First-principles data

ZnCaAsCl (R3̄m) / HSE06 hybrid DFT / computed band gap 1.78 eV
Al₃Mo₂V₂ (R3̄m) / r2SCAN meta-GGA / modulus of the molybdenum nuclear quadrupole coupling e²Qq/h 0.458 MHz / highest Mo NQR frequency 0.138 MHz
CrMnN₂ (P6₃/mmc) / r2SCAN meta-GGA / Mn 3d orbital occupancy per atom 5.3 / occupied Mn 3d band centre relative to E_F -3.71 eV / Cr 3d orbital occupancy per atom 4.5 / occupied Cr 3d band centre relative to E_F -3.32 eV / N 2p orbital occupancy per atom 4.2 / occupied N 2p band centre relative to E_F -5.25 eV
CrCu₂Te₄ (I4̄2m) / r2SCAN+rVV10 / C11 49.8 GPa / C12 13.1 GPa / C13 19.3 GPa / C33 35.4 GPa / C44 10.0 GPa / C66 16.0 GPa
Sr2YBiO6 (R-3) / r2SCAN meta-GGA / electron effective mass 0.67 m_e
Sc2GeTe (R3m) / r2SCAN meta-GGA / reflectance at 450 nm 44 % / reflectance at 550 nm 41 % / reflectance at 633 nm 39 % / reflectance at 650 nm 39 %
La2Ir4CuGe3 (P-4m2) / r2SCAN meta-GGA / reflectance at 450 nm 48 % / reflectance at 550 nm 52 % / reflectance at 633 nm 55 % / reflectance at 650 nm 55 %
Ga₂IrRhSr (P4/nmm) / r2SCAN meta-GGA / computed band gap 0.00 eV